Calculated properties

Crystal  Space group  Theory  Result
Y2Mn3Al  R-3m  r2SCAN  states at the Fermi level per eV per atom of its element (Y 4d) 0.87; states at the Fermi level per eV per atom of its element (Mn 3d) 0.55; states at the Fermi level per eV per atom of its element (Al 3p) 0.36
cubic Laves phase EuPt2  -  r2SCAN  bulk modulus 146 GPa